First-principles data

Ru(0001) surface with a 1/4 ML p(2×2) oxygen adlayer in hcp hollow sites, Si atom (in Cl2Si; bonded to 2 Cl, and to O and Ru of the surface) of reacted SiCl4 (split into Cl2Si (on O and Ru) and 2 × Cl (on Ru)), coverage 0.99 per nm² / PBEsol ΔSCF on r²SCAN+rVV10 geometries (remark: its lab check passed, but had no case like this; other products may be lower) / binding energy of the Si 2p3/2 photoemission line (zero at the Fermi level, calibrated using one measured line): 100.81 eV
CoSi<sub>2</sub>(111) without adsorbates, its outer trilayer consisting of one Co plane between two Si planes, surface Si atom (bonded to 3 Co and 3 Si, and to O of the adsorbate; 0.1 Å below the adsorbate-free surface's top heavy atom) beside intact adsorbed EtOH, coverage 0.91 per nm² / RPBE ΔSCF on r²SCAN+rVV10 geometries (remark: its lab check passed, but had no case like this) / binding energy of the Si 2p3/2 photoemission line (zero at the Fermi level, calibrated using one measured line): 99.73 eV / XPS chemical shift of Si 2p3/2 from the substrate component: 0.23 eV
clean (100) surface of silicon with p(2×2) ordering of buckled dimers, surface Si atom (bonded to 3 Si, and to Zr of the adsorbate; 0.2 Å below the adsorbate-free surface's top heavy atom) beside intact adsorbed ZrCp(NMe2)3, coverage 0.85 per nm² / PBEsol ΔSCF on r²SCAN+rVV10 geometries (remark: its lab check passed, but had no case like this; partly dissociated, with a bond stretched by over 18%) / E<sub>B</sub>(Si 2p3/2) (adsorbate-free surface E<sub>vac</sub> = 0, calibrated to one experimental line): 103.86 eV / XPS chemical shift of Si 2p3/2 from the substrate component: -0.48 eV
clean (010) face of orthorhombic NiSi (Pnma, shortest axis b), Si atom (in ClSi; bonded to Cl, and to Ni and 2 Si of the surface) of reacted SiCl2 (split into ClSi (on Ni and Si) and Cl (on Si)), coverage 0.89 per nm² / PBEsol ΔSCF on r²SCAN+rVV10 geometries (remark: its lab check passed, but had no case like this; the thin slab distorts; the surface is metastable, as it has a lower form; other products may be lower) / binding energy of the Si 2p3/2 photoemission line (zero at the Fermi level, calibrated using one measured line): 99.90 eV / XPS chemical shift of Si 2p3/2 from the substrate component: 0.14 eV
bare Mo(110), Si atom (bonded to C and 3 Cl) of intact adsorbed Si(nPr)Cl3, coverage 0.89 per nm² / r²SCAN ΔSCF on r²SCAN+rVV10 geometries (remark: its lab check passed, but had no case like this; at best metastable, as a reacted form is lower) / binding energy of the Si 2p3/2 photoemission line (zero at the Fermi level, calibrated using one measured line): 102.92 eV
bare (0001) β-Si<sub>3</sub>N<sub>4</sub>, surface Si atom (bonded to 4 N; 0.6 Å below the adsorbate-free surface's top heavy atom) beside reacted WF6 (split into F4W (on N and Si) and 2 × F (on Si)), coverage 0.67 per nm² / HSE06 ΔSCF on r²SCAN+rVV10 geometries (remark: its lab check passed, but had no case like this; the surface is metastable, as it has a lower form; other products may be lower) / E<sub>B</sub>(Si 2p3/2) (adsorbate-free surface E<sub>vac</sub> = 0, calibrated to one experimental line): 107.72 eV / XPS chemical shift of Si 2p3/2 from the substrate component: 0.91 eV
gaseous dichlorosilane (SiH2Cl2), Si atom (bonded to 2 H and 2 Cl), isolated molecule / RPBE ΔSCF on r²SCAN+rVV10 geometries / Si 2p3/2 core-electron binding energy (CEBE) relative to vacuum after calibration to a single measured line: 108.69 eV / Si 2p3/2 XPS peak shift in binding energy, referenced to Si with 4 bonded H neighbours in SiH<sub>4</sub> vapour: 1.59 eV
a-SiO<sub>2</sub> functionalized with OH at 4.1 groups/nm², Si atom (in C3H7Cl2Si; bonded to C and 2 Cl, and to O of the surface) of the adsorbed product of the step O-H* + Si(nPr)Cl3 → O-Si(nPr)Cl2* + HCl, coverage 0.69 per nm² / r²SCAN ΔSCF on r²SCAN+rVV10 geometries (remark: its lab check passed, but had no case like this; one small patch, and a learned potential made the glass; the surface is metastable, as it has a lower form; the product may have lower forms) / E<sub>B</sub>(Si 2p3/2) (adsorbate-free surface E<sub>vac</sub> = 0, calibrated to one experimental line): 108.47 eV / XPS chemical shift of Si 2p3/2 from the substrate component: -0.39 eV / ΔBE_initial(Si 2p3/2) vs. substrate peak: -0.07 eV / relaxation contribution to the Si 2p3/2 chemical shift with respect to the substrate peak: -0.32 eV
clean C54 TiSi<sub>2</sub>(001) surface, surface Si atom (bonded to H, 2 Si and 4 Ti; level with the adsorbate-free surface's top heavy atom) beside reacted SiHMe3 (split into C3H9Si (on Si and Ti) and H (on Si and Ti)), coverage 0.64 per nm² / r²SCAN ΔSCF on r²SCAN+rVV10 geometries (remark: its lab check passed, but had no case like this; the thin slab distorts; the surface is metastable, as it has a lower form; other products may be lower) / binding energy of the Si 2p3/2 photoemission line (zero at the Fermi level, calibrated using one measured line): 99.47 eV / XPS chemical shift of Si 2p3/2 from the substrate component: 0.50 eV / ΔBE_initial(Si 2p3/2) vs. substrate peak: 0.59 eV / relaxation contribution to the Si 2p3/2 chemical shift with respect to the substrate peak: -0.09 eV
bare Si0.5Ge0.5(100), with buckled dimers (p(2×2)), surface Si atom (bonded to Si and 2 Ge, and to Cl of the adsorbate; 0.5 Å below the adsorbate-free surface's top heavy atom) beside reacted SiMe3Cl (split into C3H9Si (on Ge) and Cl (on Si)), coverage 0.82 per nm² / PBEsol ΔSCF on r²SCAN+rVV10 geometries (remark: its lab check passed, but had no case like this; one random arrangement of the alloy; other products may be lower) / E<sub>B</sub>(Si 2p3/2) (adsorbate-free surface E<sub>vac</sub> = 0, calibrated to one experimental line): 105.00 eV / XPS chemical shift of Si 2p3/2 from the substrate component: 0.71 eV
gaseous bis(trimethylsilyl)selenium (Se(SiMe3)2), Si atom (bonded to 3 C and Se; one of 2 alike), isolated molecule / PBEsol ΔSCF on r²SCAN+rVV10 geometries (remark: its lab check passed, but lacked some of these elements) / Si 2p3/2 core-electron binding energy (CEBE) relative to vacuum after calibration to a single measured line: 106.04 eV / Si 2p3/2 XPS peak shift in binding energy, referenced to Si with 4 bonded H neighbours in SiH<sub>4</sub> vapour: -1.06 eV
bare α-Al2O3(0001), Si atom (in C2H6FSi; bonded to F and 2 C, and to O of the surface) of reacted SiMe3F (split into C2H6FSi (on Al and O) and CH3 (on Al)), coverage 0.73 per nm² / HSE06 ΔSCF on r²SCAN+rVV10 geometries (remark: its lab check passed, but had no case like this; other products may be lower) / E<sub>B</sub>(Si 2p3/2) (adsorbate-free surface E<sub>vac</sub> = 0, calibrated to one experimental line): 107.71 eV